First-principles data

rev-vdW-DF2 gives the reaction RuOF* → RuO* + F* on Ru(0001) precovered with 13.8 Zn per nm² (1.02 nm² cell) (remark: this method missed its lab check on clean surfaces' barriers) an Ea from the adsorbed reactant of 0.17 eV and a change in transition-state energy from the clean surface, with both energies relative to the gas of -1.39 eV. r2SCAN+rVV10//rev-vdW-DF2 gives *MoOF4 → *MoOF3 + *F over Mo(110) (remark: the same calculation in rev-vdW-DF2 missed its lab check; it probably has a faster way to split) an Ea from the adsorbed reactant of 0.09 eV and a transition-state energy relative to the gas-phase reactant of -4.10 eV. optB88-vdW//rev-vdW-DF2 gives the reaction TiCpCl* → Ti(Cp)* + Cl* on Si-terminated C49-TiSi2(021) (axes a < c < b) (remark: the same calculation in rev-vdW-DF2 missed its lab check; the surface itself rearranges; the saddle has no imaginary mode on a rigid slab; the barrier may be far too high, as the path may not begin at the reactant's lowest pose) an Ea from the adsorbed reactant of 0.60 eV. r2SCAN+rVV10//rev-vdW-DF2 predicts that the reaction Ta((CH3)3CN)(N(CH3)2)3* → Ta(N(CH3)2)3* + (CH3)3CN* on Si-terminated TaSi2(10-12) (remark: the same calculation in rev-vdW-DF2 missed its lab check) has an Ea from the adsorbed reactant of 1.09 eV and a transition-state energy relative to the gas-phase reactant of -1.49 eV. r2SCAN+rVV10//rev-vdW-DF2 gives HCOOH* dissociation into HCO* and OH* on Rh(111) with 6.0 preadsorbed CO per nm² (1.01 nm² of surface per periodic cell) (remark: the same calculation in rev-vdW-DF2 missed its lab check on clean surfaces' barriers; the barrier may be too high, as the path starts above the reactants' lowest state; the slab's lower magnetic state isn't used) an Ea from the adsorbed reactant of 0.71 eV and an activation barrier for the back reaction starting from separately adsorbed products of 0.71 eV. rev-vdW-DF2 predicts that the reaction CNC(CH3)NC* → CNC(CH2)NC* + H* on Co/Si-terminated CoSi(100) (remark: this method missed its lab check) has an Ea from the adsorbed reactant of 0.98 eV. RPBE//rev-vdW-DF2 gives *CH3CHCH2 → *CH2CHCH2 + *H over Ir(111) an Ea from the adsorbed reactant of 0.69 eV and a transition-state energy relative to the gas-phase reactant of 0.32 eV. optB88-vdW//rev-vdW-DF2 gives the reaction AlH3(N(CH3)3)* → AlH2(N(CH3)3)* + H* on Al-terminated θ-CuAl2(001) precovered with 1.1 acac per nm² (1.83 nm² cell, acac: acetylacetonate) (remark: the same calculation in rev-vdW-DF2 missed its lab check on clean surfaces' barriers) an Ea from the adsorbed reactant of 0.62 eV and a transition-state energy relative to the gas-phase reactant of -1.04 eV.